Simulation summary

Q: What does HSE06 give for Be₂HF₃ [C2]?
A: The mean distance from H to its 2 nearest neighbours is 1.444 Å and the mean distance from F to its 2 nearest neighbours is 1.545 Å.